First-principles data

PBEsol ΔSCF on r2SCAN+rVV10 geometries predicts that a C atom (in C2H6AlO; bonded to 3 H and C) of the adsorbed product of the step O-AlEt2* + H2O → O-AlEt(OH)* + C2H6 (earlier: AlEt3 monomer binds at O-H and loses Et as C2H6) on hydroxylated alpha-phase Al2O3 (0001) with 15.3 × 10¹⁴ bridging OH groups per cm² (coverage 0.73 per nm²) (remark: not checked against measurements; the product may have lower forms) has a core-level C 1s binding-energy shift (relative to C bonded to 3 H and C in gaseous AlEt3) of -1.43 eV.
PBEsol ΔSCF on r2SCAN+rVV10 geometries gives a C atom (bonded to 3 H and C; 3.4 Å above the adsorbate-free surface's top heavy atom; one of 3 alike) of intact adsorbed Si(OEt)4 on bare Rh(111) (coverage 1.01 per nm²) (remark: not checked against measurements; the hole is probably overscreened in this small cell) a core-level C 1s binding-energy shift (relative to C bonded to 3 H and C in gaseous Si(OEt)4, after adding the adsorbate-free surface's work function) of -0.17 eV.
HSE06 ΔSCF on r2SCAN+rVV10 geometries gives a C atom (in C6H7; bonded to H and 2 C; one of 4 alike) of reacted Pt(MeCp)Me3 (split into C8H13Pt (on Si) and CH3 (on Si)) on bare (100)-oriented silicon surface with asymmetric dimers in a primitive (2×2) pattern (coverage 0.85 per nm²) (remark: not checked against measurements; other products may be lower; less sure, as electrons probably drifted into a level that the hole pulls down) a core-level C 1s binding-energy shift (relative to C bonded to H, 2 C and Pt in gaseous Pt(MeCp)Me3, 1.43, 1.43 and 2.33 Å from its heavy neighbours) of -0.63 eV.
HSE06 ΔSCF on r2SCAN+rVV10 geometries predicts that a C atom (bonded to 3 H and Al; one of 2 alike) of intact adsorbed AlHMe2 on amorphous SiO2 with 4.1 OH groups/nm² (coverage 0.69 per nm²) (remark: not checked against measurements; one small patch, and a learned potential made the glass; the surface is metastable, as it has a lower form; at best metastable, as a reacted form is lower) has a core-level C 1s binding-energy shift (relative to C bonded to 3 H and Al in gaseous AlHMe2) of -1.30 eV.
PBEsol ΔSCF on r2SCAN+rVV10 geometries predicts that a C atom (in C9H10O3Ru; bonded to 3 C, and to Ru of the surface) of reacted tricarbonyl(2,3-dimethylbutadiene)ruthenium (split into C8H10O2Ru (on Ru) and CO (on Ru)) on clean Ru(0001) (coverage 0.99 per nm²) (remark: not checked against measurements; other products may be lower) has a core-level C 1s binding-energy shift (relative to C bonded to 3 C and Ru in gaseous Ru(dmbd)(CO)3, after adding the adsorbate-free surface's work function) of -1.44 eV.
PBEsol ΔSCF on r2SCAN+rVV10 geometries gives a C atom (in C3H9Si; bonded to 3 H and Si; one of 3 alike) of reacted SiMe3Cl (split into C3H9Si (on O) and Cl (on Zn)) on bare amorphous InGaZnO4 (coverage 0.86 per nm²) (remark: not checked against measurements; one small patch, and a learned potential made the glass; other products may be lower) a core-level C 1s binding-energy shift (relative to C bonded to 3 H and Si in gaseous SiMe3Cl) of 0.00 eV.
HSE06 ΔSCF on r2SCAN+rVV10 geometries predicts that a C atom (in C2H6N; bonded to 3 H and N; one of 2 alike) of reacted SiH(NMe2)3 (split into C4H13N2Si (on Al and N) and C2H6N (on Al)) on bare AlN(10-10) (coverage 1.08 per nm²) (remark: not checked against measurements; other products may be lower) has a core-level C 1s binding-energy shift (relative to C bonded to 3 H and N in gaseous SiH(NMe2)3) of -1.00 eV.
PBEsol ΔSCF on r2SCAN+rVV10 geometries predicts that a C atom (in C4F5; bonded to F and 2 C) of reacted octafluorocyclobutane (split into F (on Ti), C4F5 (on Ti) and 2 × F (on Si and Ti)) on pristine (001) facet of C54-type TiSi2 (coverage 0.64 per nm²) (remark: not checked against measurements; the thin slab distorts; the surface is metastable, as it has a lower form; other products may be lower) has a core-level C 1s binding-energy shift (relative to C bonded to 2 F and 2 C in gaseous C4F8, after adding the adsorbate-free surface's work function) of -7.16 eV.